DFT results

| Formula | Case | Theory | Remark | Result |
|---|---|---|---|---|
| Zn substituting for Al, Ga or In at the In0.5Al0.5P/In0.5Ga0.5P(001) interface | 0.78 x 10^14 cm^-2 | r²SCAN | - | segregation energy from bulk In0.5Ga0.5P 0.04 eV; segregation energy from bulk In0.5Al0.5P -0.17 eV |
| B in place of Ge or Si at the interface of SiO2 on Si0.5Ge0.5(001) | 0.81×10¹⁴ per cm² | r²SCAN | an idealized interface; this method failed its lab check | segregation energy from bulk Si0.5Ge0.5 -0.35 eV |